an optimally tuned hybrid (PBE-based, with a spin-orbit correction) predicts that zinc-blende CdTe (F-43m) has a calculated direct–fundamental bandgap difference (optimally tuned hybrid functional) of 0.00 eV.
an optimally tuned hybrid (PBE-based, with a spin-orbit correction) predicts that CaSnGeO<sub>5</sub> (C2/c, no. 15) has a calculated direct–fundamental bandgap difference (optimally tuned hybrid functional) of 0.02 eV.
an optimally tuned hybrid (PBE-based) predicts that CaMg<sub>2</sub>P<sub>2</sub> (P-3m1, no. 164) has a calculated direct–fundamental bandgap difference (optimally tuned hybrid functional) of 1.13 eV, a tuned short-range Fock exchange fraction α of 26.6 % and a second central moment of the Wannier function used in the tuning procedure of 3.03 Å².
an optimally tuned hybrid (PBE-based, with a spin-orbit correction) gives Ba<sub>2</sub>Nb<sub>2</sub>O<sub>7</sub> (P-1, no. 2) a calculated direct–fundamental bandgap difference (optimally tuned hybrid functional) of 0.04 eV.
an optimally tuned hybrid (PBE-based, with a spin-orbit correction) gives Hf<sub>3</sub>WN<sub>6</sub> (Cmc2<sub>1</sub>, no. 36) a calculated direct–fundamental bandgap difference (optimally tuned hybrid functional) of 0.33 eV.
an optimally tuned hybrid (PBE-based) predicts that Er1 O3 Rb3 (C2/m) (remark: 4f levels left out) has a calculated direct–fundamental bandgap difference (optimally tuned hybrid functional) of 0.00 eV, a tuned short-range Fock exchange fraction α of 25.9 % and a second central moment of the Wannier function used in the tuning procedure of 1.40 Å².
an optimally tuned hybrid (PBE-based, with a spin-orbit correction) predicts that SnB4S7 (Pmn21) has a calculated direct–fundamental bandgap difference (optimally tuned hybrid functional) of 0.21 eV.
an optimally tuned hybrid (PBE-based, with a spin-orbit correction) predicts that Ba<sub>3</sub>Y<sub>4</sub>O<sub>9</sub> (R32, no. 155) has a calculated direct–fundamental bandgap difference (optimally tuned hybrid functional) of 0.00 eV.
an optimally tuned hybrid (PBE-based, with a spin-orbit correction) gives rhombohedral BiAlO<sub>3</sub> (R3c, no. 161) a calculated direct–fundamental bandgap difference (optimally tuned hybrid functional) of 0.02 eV.
an optimally tuned hybrid (PBE-based, with a spin-orbit correction) predicts that AgPS (Pnma, no. 62) has a calculated direct–fundamental bandgap difference (optimally tuned hybrid functional) of 0.21 eV.
an optimally tuned hybrid (PBE-based, with a spin-orbit correction) gives IGZO (R3m, no. 160) a calculated direct–fundamental bandgap difference (optimally tuned hybrid functional) of 0.00 eV.
an optimally tuned hybrid (PBE-based, with a spin-orbit correction) gives Ta9VO25 (I-4) a calculated direct–fundamental bandgap difference (optimally tuned hybrid functional) of 0.10 eV.